First-principles data

At the TASK level, a Si vacancy near the interface of SiO2 on relaxed Si0.5Ge0.5(001) (8.9 Å into the Si0.5Ge0.5 from interface 2, at a site bonded to 2 Ge + 2 Si) (remark: one site in one model; a nearby site is lower; a lower state of another sort isn't counted; the same calculation in HSE06 missed its lab check) shows a Hubbard U of the defect level, U_eff, with q = -3 as the middle charge state of 0.17 eV.

At the PBEsol ΔSCF on r2SCAN+rVV10 geometries level, an F atom (bonded to C) of intact adsorbed CH2F2 on hydroxylated monoclinic HfO2(-111), with 2.3 terminal OH and 2.3 bridging OH per nm² (coverage 0.76 per nm²) (remark: not checked against measurements) shows a F 1s binding energy shift relative to F bonded to C in gas-phase CH₂F₂ of -0.69 eV.

At the RPBE on r2SCAN geometries level, vacancy-mediated Re diffusion in IrSi (iridium monosilicide) (space group Pnma) (Ir-substitutional, in a pair with V_Ir, axes chosen so that c > a > b, rich limits at Δμi = 0 or zero vacancy formation energy, whichever is reached first, without other compounds) (remark: the same calculation in r2SCAN missed its lab check; diffusion in real samples may be far faster) shows an activation energy of diffusion with equilibrium vacancies, Ir-rich of 4.27 eV and an activation energy of diffusion with equilibrium vacancies, Si-rich of 2.94 eV.

At the BEEF-vdW on rev-vdW-DF2 geometries level, an ordered monolayer of the phosphonic acid C18H39O3P (R-PO(OH)2 → RPO3H* + ½ H2, R = octadecyl) on clean nickel (111) surface (coverage 4.81 molecules nm⁻², 1 per surface cell) (remark: not checked against measurements; uncertain by about 0.2 μB) shows a spin moment change Δms of the FM slab on coating of 0.2 μB per molecule.

At the ωB97M-V/SMD//B3LYP-D4 level, the cleavage of the Si-N bond in Si(NH₂)₂(OH)-NHSiH₃ (a Si3N4 model cluster) by aqueous F⁻ (1 further explicit water, etchant at 1 mol/L, associative path) (remark: this method missed its lab check; with so few waters the separated reactants lie too high, so the etchant seems too reactive) shows a relative Gibbs energy of the pre-reactive complex (25 °C, separated reactants as zero) of -1.5 kJ mol⁻¹, a ΔG_TS1 relative to the sum of the isolated reactants (Si–F bond making, T = 25 °C) of 22.2 kJ mol⁻¹, a relative Gibbs energy of intermediate 1 (adduct, 25 °C, separated reactants = 0) of 6.4 kJ mol⁻¹, a TS2 free energy referenced to the free reactants (H-transfer step, T = 25 °C) of 45.9 kJ mol⁻¹, a free energy of intermediate 2 (an adduct) with respect to the isolated reactants at 25 °C of 45.5 kJ mol⁻¹ and a product-complex free energy at 25 °C, referenced to the free reactants of -7.9 kJ mol⁻¹.

At the RPBE//r2SCAN+rVV10 level, the reaction Sn* + F* + CH3SH(g) → Sn(SCH3)* + HF(g) at a top Sn atom (originally bonded to 6 F) on (001) SnF₄ surface (periodic surface cell, 1.65 nm² in area) (remark: not checked against measurements) shows a ΔE of ligand uptake of -0.18 eV.

According to DD-PBE0 on HSE06 geometries, a substitutional Ti impurity at the Zr site neighboring a native O interstitial in monoclinic zirconia (space group P2₁/c) (charge +1, spin 1/2, about C1 symmetry, nucleus: O with 2 Zr at 2.06 to 2.08 Å and 1 Ti at 2.10 Å, 3.2 Å from the atom with the most spin) has a ¹⁷O Fermi contact term of -4.18 MHz, a ¹⁷O anisotropic HFCC A_aniso (A∥ = A_iso + 2A_aniso) of -3.00 MHz and a net unpaired spin inside the atomic Voronoi polyhedron of 0.017 electrons.

According to HSE06 on r2SCAN geometries, InSb (F-43m) with Sc on 3.12% of the In sites (4.5×10²⁰ cm⁻³) (periodic array of neutral dopants, at the undoped r2SCAN+rVV10 lattice, no spin-orbit coupling) (remark: not checked against measurements) has a band centre of the second-lowest Sc d impurity band in the conduction band above the VBM of 2.00 eV, an E − EV at the bottom of the second-lowest Sc d conduction-band level of 2.00 eV, an upper edge of the second-lowest Sc d resonance in the conduction band relative to the VBM of 2.00 eV, an occupation of the second-lowest conduction-band Sc d level of 0.0 % and a share on Sc of the second-lowest Sc d level in the conduction band of 27 %.

According to TASK on r2SCAN geometries, ZnO:Ti (P63mc, [Ti] = 2.6×10²¹ cm⁻³, 6.25% of Zn sites) (periodic neutral doping, host r2SCAN lattice, single mirror plane at the site, without spin-orbit coupling) (remark: not checked against measurements; another form is close in energy, and other methods may prefer it) has a valence-band shift ΔEv relative to the undoped crystal, aligned at the host cores of -0.015 eV, a VBM spectral weight of 74 %, a Ti-projected weight of the valence-band edge of 0.2 %, a valence band edge spin splitting (minority minus majority) of 0.003 eV, a ΔEC on doping (host-core aligned) of -0.057 eV and a Bloch spectral weight of the CB edge of 96 %.

According to r²SCAN, an In atom (bonded to 5 O; 2.65 Å from the defect) at an O vacancy holding one H (charge -1; as H on metal; the missing O was bonded to 1 In, 1 Ga and 2 Zn; nearest metals Zn at 1.6 Å, Ga at 1.7 Å, Zn at 2.0 Å, In at 2.6 Å and Zn at 3.2 Å) in amorphous In-Ga-Zn-O (In:Ga:Zn = 4:2:3) (remark: not checked against measurements; a learned potential made the glass; it may ionize in a larger cell; metals trap two of the electrons, and in HSE06 such forms are almost never as stable as charge +1; without the cell's charged background, about 0.2 eV higher per unit of positive charge; with the core hole its sign may differ) has an In 1s binding energy shift without final-state effects, relative to the In average in the defect-free film of -0.03 eV and an initial-state In 1s core-level binding energy shift relative to the same atom in the defect-free structure of -0.02 eV.

At the r²SCAN level, a substitutional Mn impurity at the Si site in 3C-silicon carbide (space group F-43m) (total magnetic moment 2 μB for q = +1 and 3 μB for q = 0) (remark: such values missed their lab check) shows a spectral width of the emission at T = 0 K (h⁺ capture, initial q = 0) of 0.37 eV.

At the r²SCAN level, I trapped at a vacancy of Si in RuSi (space group Pm-3m) (I next to 8 Ru and 6 Si) (remark: rough, from a coarse k-mesh) shows a relaxation volume of 13.9 Å^3.

At the LAK on r2SCAN geometries level, BP:Si (F-43m, [Si] = 2.7×10²¹ cm⁻³, 6.25% of the B sublattice) (periodic dopants in charge state q = 0, undoped lattice parameters from r2SCAN, w/o SOC) (remark: not checked against measurements) shows a ratio of free-electron concentration to dopant concentration of 1.

At the r2SCAN+rVV10 level, polar Pca2₁ Hf₀.₅Zr₀.₅O₂ containing Ga on 12.5% of cation sites together with compensating O-site vacancies on 3.12% of O sites ((001) film, 0% biaxial strain, Hf₁₄Zr₁₄Ga₄O₆₂ SQS cell, homogeneous polarization switching via Pbcm with O crossing the cation planes) (remark: includes an atom's hop to another site) shows a transition-state cell volume normalised by the number of cation sites of 32.78 Å^3 and a calculated bandgap energy (at the transition state) of 4.01 eV.

At the r²SCAN level, an H atom (neighbours Ga at 1.69 Å (which has 2 O), In at 1.92 Å (4 O); nearest O at 2.55 and 2.61 Å) at an O vacancy with one H 2.8 Å away (charge -1; as H on metal; the missing O was bonded to 3 Ga; the metals nearest to the vacant site are Ga at 1.5 Å, Ga at 1.7 Å, Ga at 2.2 Å, Ga at 3.2 Å and Ga at 3.3 Å) in amorphous In-Ga oxide (In:Ga = 1:5) (remark: such values missed their lab check, which had only other elements; a learned potential made the glass; metals trap two of the electrons, and in HSE06 such forms are almost never as stable as charge +1) shows a ²H QCC (C_Q) of 0.065 MHz and a quadrupolar asymmetry parameter ηQ of 0.34.

According to r²SCAN, interstitial C next to interstitial H in C (space group Fd-3m) (charge 0, Cs symmetry, local vibrational mode: the 7th highest of 7, mostly of atoms other than the defect's H and C) has a squared amplitude of the mode's normalized mass-weighted eigenvector on one C atom 1.43 Å from the defect's C of 0.19, a fractional contribution of a nearby carbon atom to the kinetic energy of the mode (greater of 2 such contributions) of 0.19, a squared amplitude of the mode's normalized mass-weighted eigenvector on one C atom 1.44 Å from the defect's C of 0.18, a normalised kinetic energy distribution (KED) weight of the C atom contributing less to the mode out of 2 nearby of 0.12 and a fractional contribution of the defect's carbon atom to the kinetic energy of the mode of 0.03.

According to r²SCAN, diffusion of the Mo vacancy along the coincidence interface of tetragonal MoSi2(110) with Ti(0001) (4:9 lattice match, 0.1° rotation, strains of 2.8% and 2.5% in Ti) (remark: this method missed its lab check; an idealized interface; metastable, as the host can rebuild around the defect) has a migration activation energy Ea,m parallel to [-111] of 3.76 eV, a migration energy barrier for the in-plane direction perpendicular to [-111] of 3.76 eV, a lowest-direction migration energy relative to bulk of -2.14 eV and a migration barrier in the easiest direction minus the bulk's, plus the segregation energy of -4.73 eV.

According to r²SCAN, a substitutional N impurity at the S site neighboring a substitutional O impurity at the S site in 2H-molybdenum disulfide (2H polytype, at the measured lattice, charge -1, C3v symmetry, local vibrational mode: the highest of 3, shared by the defect's N and O) has a fractional contribution of the defect's nitrogen atom to the kinetic energy of the mode of 0.56, a fractional contribution of the defect's oxygen atom to the kinetic energy of the mode of 0.42 and a vibration angle of the defect's N atom with respect to the c-axis of 0 degrees.

According to r²SCAN, a free-standing 2 nm thick (0001) film of Cu2Al3 (space group P-3m1) (20 atomic layers, both faces Al-terminated and cut 0.95 Å above the next Cu layer) (remark: this method missed its lab check on elements' work functions; magnetic here, unlike the bulk, perhaps spuriously) has a work function of 4.34 eV.

According to r2SCAN+rVV10//rev-vdW-DF2, the reaction CH3CH2I* → CH3CHI* + H* on Mo(110) precovered with 2.3 acac per nm² (1.75 nm² cell, acac: acetylacetonate) (remark: the same calculation in rev-vdW-DF2 missed its lab check on clean surfaces' barriers; an adsorbed state may be short-lived; the layer has a lower arrangement that the search missed) has a reverse activation barrier from the separately adsorbed products of 1.13 eV.

According to HSE06-D3(BJ)//r2SCAN+rVV10, the reaction Cl* + H* → HCl(g) (recombinative desorption) at facing atoms of two dimer rows (Ge-Cl and Ge-H) on H-terminated Ge(001)-(2×1) except at the reaction site (slab model with a 2.56 nm² lateral cell) (remark: r2SCAN+rVV10 missed its lab check on barriers; a spin crossing wasn't calculated; a state with two lone dangling bonds may have a lower, spin-polarized form; no saddle was found) has a reaction barrier of 2.43 eV.

At the r²SCAN level, an O atom (bonded to 3 In and 1 Ga; 3.48 Å from the defect) at interstitial H (charge +1; as a hydroxyl; nearest metals In at 2.5 Å, In at 2.7 Å, Ga at 2.7 Å, In at 2.7 Å and In at 2.9 Å) in amorphous In-Ga mixed oxide with a molar In-to-Ga ratio of 2:1 (remark: not checked against measurements; a learned potential made the glass; without the cell's charged background, about 0.2 eV higher per unit of positive charge; with the core hole its sign may differ) shows an O 1s binding energy shift without final-state effects, relative to the O average in the defect-free film of 0.12 eV and an initial-state O 1s core-level binding energy shift relative to the same atom in the defect-free structure of -0.01 eV.

At the HSE06 ΔSCF on r2SCAN+rVV10 geometries level, a Cl atom (bonded to 2 Zn of the surface; Cl-surface Zn 2.25 to 2.47 Å) of the adsorbed product of the step TiCl3* → TiCl2* + Cl* (earlier: TiCl4 dissociates at its bond to Cl) on bare wurtzite ZnO(10-10) (coverage 0.75 per nm²) (remark: not checked against measurements; the product may have lower forms) shows a Cl 2p3/2 binding energy shift relative to Cl bonded to Ti in gas-phase TiCl₄ of -1.50 eV.

According to LAK on r2SCAN geometries, a Zn atom (neighbours O at 1.92, 2.12, 2.23 and 2.32 Å; H at 1.66 Å; nearest metal Ga at 2.90 Å; 1.66 Å from the defect) at interstitial H (charge -1; as H on metal; nearest metals Zn at 1.7 Å, Ga at 1.7 Å, Ga at 3.2 Å, Ga at 3.3 Å and Ga at 3.4 Å) in amorphous Ga-Zn mixed oxide with a molar Ga-to-Zn ratio of 2:1 (remark: such values missed their lab check; a learned potential made the glass; usually not the lowest form at this charge; includes a lasting rearrangement of the glass) has a ⁶⁷Zn quadrupolar coupling constant C_Q of -22.7 MHz and a quadrupolar asymmetry parameter ηQ of 0.74.